{"formula": "a-InGaZnO (In:Ga:Zn = 4:2:3)", "case": "O atom (bonded to 2 In and 2 Zn at 2.00 to 2.21 Å), non-defective cell, melt-quench realization 1", "xc": "HSE06 on r²SCAN geometries", "remark": "such values missed their lab check; a learned potential made the glass", "quadrupole coupling C_Q of ¹⁷O [MHz]": 2.96}
{"formula": "amorphous In-Zn oxide (In:Zn = 1:1)", "case": "O atom (bonded to 1 In and 3 Zn at 1.93 to 2.24 Å), defect-free, quenched sample 2", "xc": "r²SCAN", "remark": "such values missed their lab check; a learned potential made the glass", "quadrupole coupling C_Q of ¹⁷O [MHz]": 1.54, "field-gradient asymmetry η": 0.52}
{"formula": "a-InGaZnO (In:Ga:Zn = 3:1:1)", "case": "O atom (bonded to 3 In and 1 Ga; 3.72 Å from the defect) at an O vacancy holding two H (charge +2; as one H on metal and a hydroxyl; the missing O was bonded to 2 In and 2 Zn; nearest metals In at 2.0 Å, Zn at 2.2 Å, In at 2.4 Å, Zn at 2.7 Å and Zn at 3.1 Å)", "xc": "HSE06 on r²SCAN geometries", "remark": "such values missed their lab check; a learned potential made the glass", "quadrupole coupling C_Q of ¹⁷O [MHz]": -1.66}
{"formula": "amorphous-phase InGaZnO₄", "case": "O atom (bonded to 1 In and 2 Ga; 3.51 Å from the defect) at interstitial H (charge +1; as a hydroxyl; nearest metals Ga at 2.5 Å, In at 2.6 Å, In at 2.7 Å, In at 2.9 Å and Ga at 2.9 Å)", "xc": "HSE06 on r²SCAN geometries", "remark": "such values missed their lab check; a learned potential made the glass; includes a lasting rearrangement of the glass; the sign means little, as η is near 1", "quadrupole coupling C_Q of ¹⁷O [MHz]": -3.23}
{"formula": "a-InGaZnO (In:Ga:Zn = 2:1:1)", "case": "O atom (bonded to 2 In, 1 Ga and 1 Zn at 1.85 to 2.27 Å), non-defective cell, melt-quench realization 7", "xc": "r²SCAN", "remark": "such values missed their lab check; a learned potential made the glass", "quadrupole coupling C_Q of ¹⁷O [MHz]": 1.19, "field-gradient asymmetry η": 0.81}
{"formula": "amorphous InZnO_x (In/Zn = 1/5)", "case": "O atom (bonded to 1 In and 2 Zn; 1.63 Å from the defect) at interstitial H (charge -1; as a hydroxyl; nearest metals Zn at 2.4 Å, Zn at 2.5 Å, In at 2.6 Å, Zn at 2.7 Å and In at 2.9 Å)", "xc": "HSE06 on r²SCAN geometries", "remark": "such values missed their lab check; a learned potential made the glass; it may ionize in a larger cell; metals trap two of the electrons, and in HSE06 such forms are almost never as stable as charge +1", "quadrupole coupling C_Q of ¹⁷O [MHz]": 4.12}
{"formula": "amorphous In-Ga-Zn oxide (In:Ga:Zn = 4:1:1)", "case": "O atom (bonded to 2 In and 1 Ga; 3.56 Å from the defect) at an O vacancy holding one H (charge +1; as H on metal; the missing O was bonded to 2 In and 1 Ga; nearest metals In at 2.0 Å, In at 2.2 Å, Ga at 2.9 Å, In at 3.3 Å and In at 3.9 Å)", "xc": "LAK on r²SCAN geometries", "remark": "such values missed their lab check; a learned potential made the glass; includes a lasting rearrangement of the glass", "quadrupole coupling C_Q of ¹⁷O [MHz]": 4.37}
{"formula": "amorphous GaZnO_x (Ga/Zn = 2/1)", "case": "O atom (bonded to 3 Ga and 1 Zn; to 2 Ga and 1 Zn without the defect; 2.13 Å from the defect) at an O vacancy holding one H (charge +1; as H on metal; the missing O was bonded to 3 Ga; nearest metals Ga at 1.8 Å, Ga at 2.0 Å, Ga at 2.3 Å, Zn at 3.2 Å and Ga at 3.3 Å)", "xc": "r²SCAN", "remark": "such values missed their lab check; a learned potential made the glass; the sign means little, as η is near 1", "quadrupole coupling C_Q of ¹⁷O [MHz]": 3.86, "field-gradient asymmetry η": 0.98}
{"formula": "a-InGaZnO (In:Ga:Zn = 1:1:2)", "case": "O atom (bonded to 1 Ga and 2 Zn; 3.12 Å from the defect) at an O vacancy holding one H (charge +1; as H on metal; the missing O was bonded to 1 In, 1 Ga and 2 Zn; nearest metals Zn at 1.6 Å, In at 2.0 Å, Ga at 2.5 Å, Zn at 3.1 Å and Zn at 3.3 Å)", "xc": "LAK on r²SCAN geometries", "remark": "such values missed their lab check; a learned potential made the glass; includes a lasting rearrangement of the glass", "quadrupole coupling C_Q of ¹⁷O [MHz]": 5.69}
{"formula": "amorphous-phase Ga₂O₃", "case": "O atom (bonded to 3 Ga; 2.33 Å from the defect) at an O vacancy (charge +2; the missing O was bonded to 3 Ga; nearest metals Ga at 2.4 Å, Ga at 2.5 Å, Ga at 2.6 Å, Ga at 3.5 Å and Ga at 3.5 Å)", "xc": "LAK on r²SCAN geometries", "remark": "such values missed their lab check; a learned potential made the glass; includes a lasting rearrangement of the glass", "quadrupole coupling C_Q of ¹⁷O [MHz]": 3.47}
{"formula": "amorphous GaZnO_x (Ga/Zn = 1/1)", "case": "O atom (bonded to 4 Zn; 3.03 Å from the defect) at interstitial H (charge -1; as H on metal; nearest metals Zn at 1.6 Å, Zn at 1.9 Å, Ga at 2.2 Å, Ga at 3.0 Å and Ga at 3.1 Å)", "xc": "r²SCAN", "remark": "such values missed their lab check; a learned potential made the glass; usually not the lowest form at this charge", "quadrupole coupling C_Q of ¹⁷O [MHz]": 2.19, "field-gradient asymmetry η": 0.41}
{"formula": "a-InGaZnO (In:Ga:Zn = 1:2:1)", "case": "O atom (bonded to 1 In, 1 Ga and 2 Zn at 1.82 to 2.37 Å), non-defective cell, melt-quench realization 3", "xc": "r²SCAN with semicore states", "remark": "such values missed their lab check; a learned potential made the glass", "quadrupole coupling C_Q of ¹⁷O [MHz]": 3.62}